Within r²SCAN, RhPdPb4 (space group I422) is found to have a formation energy per atom of -0.2 eV per atom.

Within GGA-PBE, Na2Ag2MgTe3 (space group P6_3mc) is found to have a formation energy per atom of -0.6 eV per atom.

Within r²SCAN, W2MoTc (space group Fm-3m) is found to have a formation energy per atom of 0.0 eV per atom.

Within r²SCAN, K2AgP (space group Cmcm) is found to have a formation energy per atom of -0.5 eV per atom.

When VO (Fm-3m) is measured, the formation enthalpy is -100 kcal/mol (298 K). Within r²SCAN, vanadium monoxide (VO) (space group Pmmn) is found to have a formation energy per atom of -2.2 eV per atom.

Within r²SCAN, Rb2NaLu3F12 (space group P2_1/m) is found to have a formation energy per atom of -3.9 eV per atom.

ScHfGaGe3 (space group Amm2) was studied in r²SCAN, where its formation energy per atom equals -0.5 eV per atom.

Within r²SCAN+rVV10, Tl4TiS4 (space group P2_1/c) is found to have a formation energy per atom of -0.8 eV per atom.

Within r²SCAN+rVV10, BaCd2I6 (space group P2/c) is found to have a formation energy per atom of -1.1 eV per atom.

Within DFT-LDA, Ti2VAu (space group P4_2/mmc) is found to have a formation energy per atom of -0.3 eV per atom.

Within r²SCAN, K2PdBr3F (space group Amm2) is found to have a formation energy per atom of -1.6 eV per atom.

cubic perovskite cesium calcium iodide was studied in r²SCAN+rVV10, where its formation energy per atom equals -1.8 eV per atom.

Experiment gives Li2BeF4 (R-3) a formation enthalpy of -2274 kJ/mol (298 K). FLiBe (Li2BeF4) (space group P-1) was studied in r²SCAN+rVV10, where its formation energy per atom equals -3.3 eV per atom.

Within GGA-PBE, cubic SrTaO3 is found to have a formation energy per atom of -2.8 eV per atom.

WRhPt (space group Pnma) was studied in r²SCAN, where its formation energy per atom equals -0.3 eV per atom.

Within r²SCAN, sodium lutetium fluoride (NaLuF4) (space group I4/mcm) is found to have a formation energy per atom of -3.9 eV per atom.